rev-vdW-DF2 predicts that an adlayer of NH2 on Si-terminated IrSi(011) (axes b < a < c) (1.57 nm² surface supercell) has a Φ(θ = 0.6 nm⁻²) of 4.72 eV, a q_Bader per adsorbate (average, 0.6 nm⁻²) of -0.71 e, a Φ(θ = 2.5 nm⁻²) of 4.25 eV, a q_Bader per adsorbate (average, 2.5 nm⁻²) of -0.68 e, a Φ(θ = 5.1 nm⁻²) of 3.82 eV and a q_Bader per adsorbate (average, 5.1 nm⁻²) of -0.70 e.
rev-vdW-DF2 gives layer of N adatoms on the (0001) surface of Ru (1.02 nm² surface supercell) a Φ(θ = 1.0 nm⁻²) of 5.36 eV, a q_Bader per adsorbate (average, 1.0 nm⁻²) of -0.87 e, a Φ(θ = 3.9 nm⁻²) of 5.59 eV, a q_Bader per adsorbate (average, 3.9 nm⁻²) of -0.85 e, a Φ(θ = 5.9 nm⁻²) of 5.84 eV and a q_Bader per adsorbate (average, 5.9 nm⁻²) of -0.81 e.
r2SCAN+rVV10 gives a full inhibitor layer of (diethylamino)trimethylsilane (bound by SiMe3(NEt2) → SiC7H18N* + ½ H2) on pristine (100) surface of TiN (1.7 molecules per nm² in a 1.78 nm² surface cell) (remark: this layer may not form) an E_vac − EF of 2.76 eV.
r2SCAN+rVV10 gives an inhibitor layer of dichlorodimethylsilane (bound by SiMe2Cl2 → SiC2H6* + 2 Cl*) on bare W(110) (1.48 nm² cell, 0.7 molecules per nm²) (remark: its electronic state is in doubt) an E_vac − EF of 4.43 eV.
RPBE//r2SCAN+rVV10 predicts that a rearranged form of bare C54-TiSi2(001), after adsorbing 7.7 H per nm² (surface unit cell of 1.57 nm²) (remark: a rebuilt layer, which a real surface needn't reach) has a φ of 3.98 eV and a modification-induced work function change, ΔΦ of -0.32 eV.
r2SCAN+rVV10 predicts that pseudomorphic Al/Nb(110) (3 atomic layers) has a work function (WF) of 4.23 eV, a minimum first-layer–substrate Nb distance of 2.75 Å, a Bader charge per atom in the first layer of -0.08 e and a layer-resolved Hirshfeld spin moment per atom of the top layer, absolute value of 0.00 μ_B.
DFT-r2SCAN predicts that a freestanding 0.62 nm thick membrane with (111) surface orientation, made of nickel disilicide (NiSi2) [Fm-3m, #225] (6-atomic-layer slab, Si-terminated on both sides, unrelaxed spacing of 0.78 Å to the subsurface Ni layer, ordered H adlayer of 8 atoms/nm² on the top surface) (remark: this method missed its lab check on elements' work functions; magnetic here, unlike the bulk, perhaps spuriously) has a work function Φ averaged over both faces of 4.98 eV.
rev-vdW-DF2 predicts that an adlayer of CH3O on Ir(211) (1.09 nm² cell) has a Φ(θ = 9.1 nm⁻²) of 3.65 eV, a q_Bader per adsorbate (average, 9.1 nm⁻²) of -0.42 e, a Φ(θ = 11.0 nm⁻²) of 3.76 eV and a q_Bader per adsorbate (average, 11.0 nm⁻²) of -0.42 e.
DFT-r2SCAN gives a free-standing 0.58 nm diameter [100] nanowire of RuAl [Pm-3m] (6 atoms per repeat, as Al3Ru3) (remark: this method missed its lab check on elements' work functions; magnetic here, unlike the bulk, perhaps spuriously) a WF of 4.15 eV.
rev-vdW-DF2//r2SCAN+rVV10 predicts that initially bare Au(100), after adsorbing 8.9 Br per nm² (1.34 nm² cell) (remark: a rebuilt layer, which a real surface needn't reach; r2SCAN+rVV10 missed its lab check on level shifts) has a φ of 6.14 eV and a modification-induced work function change, ΔΦ of 0.83 eV.
rev-vdW-DF2 predicts that CH2CHCH2(ads) on δ-Ni2Si(100), Ni termination, axes chosen so that b < a < c (1.05 nm² surface supercell) has a Φ(θ = 3.8 nm⁻²) of 4.19 eV, a q_Bader per adsorbate (average, 3.8 nm⁻²) of -0.27 e, a Φ(θ = 4.8 nm⁻²) of 4.02 eV, a q_Bader per adsorbate (average, 4.8 nm⁻²) of -0.33 e, a Φ(θ = 5.7 nm⁻²) of 3.77 eV and a q_Bader per adsorbate (average, 5.7 nm⁻²) of -0.39 e.
rev-vdW-DF2 predicts that an adsorbed (CH3)3CN layer on N-terminated ε-phase TaN(10-11) (1.96 nm² surface supercell) (remark: a forced packing, past saturation) has a Φ(θ = 4.1 nm⁻²) of 3.56 eV and a q_Bader per adsorbate (average, 4.1 nm⁻²) of -0.84 e.
r2SCAN+rVV10 gives a pseudomorphic W film on monolayer MoS2 (1 ML film) a work function (WF) of 4.79 eV, a minimum first-layer–substrate S distance of 2.33 Å, a Bader charge per atom in the first layer of 0.62 e, a layer-resolved Hirshfeld spin moment per atom of the top layer, absolute value of 0.00 μ_B and a top-layer d-band centroid relative to the Fermi energy of -0.35 eV.
r2SCAN+rVV10 gives an inhibitor layer of 1,3-diisopropylimidazol-2-ylidene (bound by IiPr → C9H15N2* + ½ H2) on bare molybdenum(110) (0.7 molecules per nm² in a 1.54 nm² surface cell) an E_vac − EF of 3.64 eV.
r2SCAN+rVV10 gives pseudomorphic Fe/Nb(110) (2 atomic layers) a work function (WF) of 3.96 eV, a minimum first-layer–substrate Nb distance of 2.63 Å, a Bader charge per atom in the first layer of -0.25 e, a layer-resolved Hirshfeld spin moment per atom of the top layer, absolute value of 3.15 μ_B and a top-layer d-band centroid relative to the Fermi energy of -1.22 eV.
PBEsol on rescaled r2SCAN geometries gives a freestanding 0.76 nm thick membrane with (110) surface orientation, made of copper (Cu) [Fm-3m, #225] (slab of 6 atomic layers, ordered Cl adlayer (5.5 atoms/nm²) on the top surface) (remark: this method missed its lab check on elements' work functions) a work function Φ averaged over both faces of 5.06 eV.